DFT results

| Compound | Space group | Case | Theory | Remark | Result | measured |
|---|---|---|---|---|---|---|
| ordered Sn0.1Si0.4Ge0.5 | I-4, #82 | +1% uniaxial strain along [100] | DFT (PBEsol) | - | hole mass (harmonic mean over directions) 0.119 m_e; energy relative to the unstrained cell 0.724 meV/atom; uniaxial stress, positive in tension 1.063 GPa | - |
| WRuC2 | P3m1, #156 | - | DFT (r2SCAN) | - | volume 12 Å³ per atom | - |
| Si9Ge3N16 | P1 | - | PET-OMat-S (machine-learned potential) | - | bulk modulus 202 GPa | - |
| AlLaSc2O6 | R3, #146 | - | PW91 | doubtful: it includes the strain energy of another functional's geometry | formation energy -3.5 eV per atom | - |
| ordered InP0.5Sb0.5 | P3m1, #156 | at 2 GPa | MS2 | - | density of states within about 0.2 eV of the Fermi level 0.025 states/eV per atom | - |
| ordered MgBr1.5I0.5 | P3m1, #156 | at 3 GPa | PBE+D3(BJ) | - | lattice constant a 3.808 Å; lattice constant c 12.04 Å; density 4.560 g/cm³; mean distance to the nearest neighbour 2.674 Å; shortest distance from Mg to its first shell of neighbours 2.644 Å; longest distance from Mg to its first shell of neighbours 2.814 Å | - |
| Y2Al3N5 | I4/mmm | - | DFT (r2SCAN) | without LO-TO splitting | highest zone-center phonon 887 cm⁻¹ | - |
| ordered Mg0.5Zn0.5O | Pmmn, #59 | +2% biaxial strain in the (010) plane | PET-OMat-S (machine-learned potential) | - | volume 10 Å³ per atom | - |
| VHfS3Se | - | sheet, on the lattice of HfSnS3Se | hybrid DFT (HSE06) | - | largest spin moment on one atom 1.220 μB | - |
| Pb2CoHgO4 | P4/mmm | - | WC | - | magnetic moment 0.2 μB per atom | - |
| rock-salt calcium oxide | Fm-3m, #225 | - | hybrid DFT (HSE06) | - | calculated smallest direct gap 5.704 eV | smallest direct gap 6.88 eV (NaCl type, single crystal, 2 K, direct gap at X point) |
| GaTe (gallium telluride) | - | sheet, +1% biaxial strain in its plane | DFT (PBEsol) | - | electron affinity 3.9 eV | - |
| InAuMn2 | P4/mmm, #123 | - | DFT (PBEsol) | - | density 10.77 g/cm³; mean distance to the nearest neighbour 2.735 Å; lattice constant a 3.349 Å; mean distance from the In site to its 14 nearest neighbours 2.988 Å | - |
| PtBaP | P213, #198 | - | DFT (PBEsol) | - | formation energy -1.1 eV per atom | - |
| Co3Ru3Sc2C2 | P-4m2, #115 | - | DFT (PBE) | - | volume 12 Å³ per atom | - |
| Sn6ZnS7 | I-4m2 | on the lattice of Cd6ZnS7 | DFT (LDA) | - | mean distance to the nearest neighbour 2.444 Å; mean distance from the Sn site to its 4 nearest neighbours 2.529 Å | - |
| Sr2PbSnO6 | I4/m | at 6 GPa | DFT (PBE) | doubtful | hole mass (harmonic mean over directions) 1.575 m_e | - |
| TaWN2 | P4/mmm | - | PET-OMat-S (machine-learned potential) | - | formation energy -0.3 eV per atom | - |
| SnSi2Ge3 | I-4m2, #119 | +2% biaxial strain in the (001) plane | DFT (LDA) | - | lowest optical phonon at the zone centre (negative if imaginary) 67.80 cm⁻¹ | - |
| ordered WSe1.25Te0.75 | Cm, #8 | -0.75% uniaxial strain along [001] | MACE-MPA-0+D3(BJ) (machine-learned potential) | - | volume 22 Å³ per atom | - |
| V2Se3S | - | sheet | DFT (LDA) | doubtful | work function 5.2 eV | - |
| PbSi2CGe2 | P3m1, #156 | - | DFT (PBEsol) | doubtful | density of states within about 0.2 eV of the Fermi level 0.321 states/eV per atom | - |
| ordered W0.5Mo0.5SeTe | P3m1, #156 | +2.25% biaxial strain in the (0001) plane | r2SCAN+rVV10 | - | volume 24 Å³ per atom | - |
| ordered Cd0.8Hg0.2Te | P3m1, #156 | - | PET-MAD-S 1.6 (machine-learned potential) | - | bulk modulus 38 GPa | - |
| SnZrCa2O6 | Amm2, #38 | - | LAK | - | calculated smallest direct gap 4.060 eV | - |
| PbRu2SrO6 | P4/mmm, #123 | at 2 GPa | PET-OMAD-S (machine-learned potential) | - | volume 12 Å³ per atom | - |
| Mg2SiMoO7 | Cm, #8 | - | MACE-MPA-0 (machine-learned potential) | - | lowest optical phonon at the zone centre (negative if imaginary) 112.5 cm⁻¹ | - |
| SnHfSi2O8 | I-4m2, #119 | - | DFT (PBE) | doubtful | hole mass (harmonic mean over directions) 2.349 m_e | - |
| Au5Pb2O6 | P-31m | - | revPBE | - | density of states within about 0.4 eV of the Fermi level 0.297 states/eV per atom | - |
| Sc3InO6 | Cm, #8 | - | DFT (PBE) | - | formation energy -3.0 eV per atom | - |
| Al4PAs3 | Cm | - | rSCAN | doubtful | electron effective mass 0.32 electron masses | - |
| ZnNiSe2 | R-3m, #166 | -2.4% biaxial strain in the (0001) plane | DFT (PBE) | - | volume 17 Å³ per atom | - |